[r2SCAN] CdAl₄O₇ (space group No. 15), (111) surface: surface energy σ = 1.35 J m-2